r²SCAN run on monoclinic titanium molybdenum nitride (Ti3MoN2) [C2/m, no. 12], (100)-oriented surface, 8.5 Å slab finished: work function Φ = 3.29 eV